Simulation summary

[r2SCAN on HSE06 geometries] 4H-SiC, aluminum dopant on a silicon site adjacent to an aluminum dopant on a silicon site, 4H polytype, charge 0, spin 1, on the quasi-cubic site of Si and the quasi-cubic site of Si, about Cs symmetry, nucleus: C with 2 Si at 1.83 to 1.84 Å and 2 Al at 1.98 to 1.99 Å, with the most spin (remark: the ground state is unsure; probably depends on the cell's size; in a test radical the isotropic part was over 25% off the all-electron value): isotropic HFCC for ¹³C = 17.1 MHz, dipolar ¹³C hyperfine coupling constant T (A∥ = a_iso + 2T) = 10.3 MHz